crystal	symmetry	system	theory	remark	result
amorphous In-Ga-Zn-O (In:Ga:Zn = 2:3:1)	-	Ga atom (bonded to 5 O; 3.44 Å from the defect) at interstitial H (charge +1; as a hydroxyl; nearest metals Zn at 2.5 Å, In at 2.7 Å, Zn at 2.7 Å, In at 2.8 Å and Ga at 3.1 Å)	HSE06 on r2SCAN geometries	such values missed their lab check; a learned potential made the glass; includes a lasting rearrangement of the glass; the sign means little, as η is near 1	gallium-71 quadrupolar coupling C_Q -17.9 MHz
Ge(100)-(2×1), with one F on each dimer atom	-	etch step (*Ge)2(*GeF)GeF + Cl2(g) → (*Ge)2GeClF + *GeClF (Cl2 breaking the Ge-Ge dimer bond), 1.28 nm² cell	HSE06-D3(BJ)//r2SCAN+rVV10	its k-points omit Γ, so the gap may be too wide	calculated band gap of the thin slab before the reaction step, including surface states 1.75 eV; slab valence band maximum (VBM) including surface states, relative to vacuum, before reaction -7.59 eV; E_LUMO − E_vac of the slab before reaction -5.84 eV; calculated thin-slab band gap including surface states with the products adsorbed 1.73 eV
Ni(tmeda)Cl2(ads) + Al(CH3)2(ads) → Ni(tmeda)Cl(ads) + Al(CH3)2Cl(ads) on NiAl(100) with Al termination	-	tmeda: tetramethylethylenediamine	r2SCAN+rVV10//rev-vdW-DF2	the same calculation in rev-vdW-DF2 missed its lab check; the barrier may be far too high, as the path may not begin at the reactant's lowest pose; only an estimate, as no saddle converged	barrier height from the separately adsorbed reactants 1.05 eV
the aqueous equilibrium [AsO2(H3SiO4)(OH)]⁻ + H4SiO4 ⇌ [AsO2(H3SiO4)2]⁻ + H2O	-	ligand, in any protonation state: silicate	ωB97M-V/SMD//B3LYP-D4 with 12 explicit outer waters plus a DLPNO-CCSD(T) correction found without them	not checked against measurements, and ωB97M-V/SMD's mean absolute error on binding constants is 2.5 log units	common logarithm of the reaction equilibrium constant at 25 °C -3.4
restructured, hydroxylated tetragonal-phase SrTiO3(001) slab, SrO-terminated, with OH bridging pairs of Sr and lattice OH, with 6.6 HF per square nanometre adsorbed	-	1.21 nm² surface cell	RPBE//r2SCAN+rVV10	a rebuilt layer, which a real surface needn't reach	ΔE_vac vs. the unmodified surface (referenced to the potential deep in the slab) 1.32 eV
BiSbTe3	P2/m, #10	As incorporated on the Bi sublattice, ordered compound, μi set to the pure elements	r2SCAN+rVV10 with HSE06 band edges	an unsure finite-size correction; not checked against measurements	energy of defect formation with the Fermi level at the gap centre 0.80 eV; energetically most favorable charge state, Fermi level halfway between VBM and CBM 0.00 e
clean Re(0001)	-	ordered monolayer of the amine C6H7N (R-NH2 → RNH2*, R = phenyl), packing density 5.08 molecules/nm², 2 per supercell	optB88-vdW on rev-vdW-DF2 geometries	not checked against measurements; not every molecule is bonded to the surface	reaction energy per molecule relative to the uncoated surface and gas-phase molecules (negative = favorable) -1.09 eV
amorphous InGaZnO4 generated with a cooling rate of 270 K/ps	-	O atom (bonded to 2 Ga and 1 Zn; 2.48 Å from the defect) at an O vacancy with one H 2.1 Å away (charge -1; as H on metal; the missing O was bonded to 1 Ga and 3 Zn; the metals nearest to the vacant site are Ga at 1.7 Å, Zn at 1.8 Å, Zn at 2.0 Å, Zn at 2.6 Å and Zn at 2.7 Å)	DFT-r2SCAN	such values missed their lab check; a learned potential made the glass; it may ionize in a larger cell; metals trap two of the electrons, and in HSE06 such forms are almost never as stable as charge +1; includes a lasting rearrangement of the glass	¹⁷O quadrupole coupling constant (C_Q) 5.43 MHz; asymmetry ηQ of the quadrupole coupling tensor 0.59
monoclinic ZrO2	P21/c	Al on Zr's site next to Sc on Zr's site, charge -1, spin 1/2, about C1 symmetry, nucleus: Sc with 7 O at 2.06 to 2.37 Å, part of the defect, 2.37 Å from the atom with the most spin	DD-PBE0 on HSE06 geometries	this charge is never the stable one	N↑ − N↓ in the atom's Voronoi cell -0.007 electrons
4H-SiC	-	interstitial F atom neighboring Sc incorporated on the Si sublattice, 4H polytype, charge -1, spin 1/2, on the quasi-cubic site of Si, about C1 symmetry, nucleus: Sc with 1 F at 2.11 Å and 4 C at 2.11 to 2.26 Å, part of the defect, 2.26 Å from the atom with the most spin	PBEsol on HSE06 geometries	not checked against measurements; this charge is never the stable one	CQ(⁴⁵Sc) 15.7 MHz
CoSi2	Fm-3m, #225	fluorite, sheared on the (110) plane in the [001] direction, all other stresses relaxed to zero	RPBE	past the first instability in r2SCAN	shear component of the Cauchy stress at an imposed shear strain of 24.5% 14.1 GPa; shear component of the Cauchy stress at an imposed shear strain of 28% 16.6 GPa; shear component of the Cauchy stress at an imposed shear strain of 31.5% 18.4 GPa; shear component of the Cauchy stress at an imposed shear strain of 33.6% 18.5 GPa; shear component of the Cauchy stress at an imposed shear strain of 35% 18.5 GPa; shear component of the Cauchy stress at an imposed shear strain of 36.8% 18.0 GPa
SiBCN (amorphous, 8 at% H, model formula Si28B24N54C8H10)	-	reaction B-C + CH3OH → B-OCH3 + H-C of one molecule with one B-C bond, at one 1.6 Å bond taken as typical, where the attacked boron bonds to 2 N and 1 C and the departing carbon to 2 B and 2 Si, making angles of 92°, 118° and 121° with the bond	PBE0-D3(BJ) on r2SCAN+rVV10 geometries	barely checked against measurements; the glass is a bond-switching model; other bonds change too; this glass's gap and easiest reactions may be those of defects; probably about 0.2 eV too low, to judge by coupled cluster on molecules; includes the molecule's move from another atom, where it may react more easily	transition-state energy above the molecule's lowest state beside the bond 3.27 eV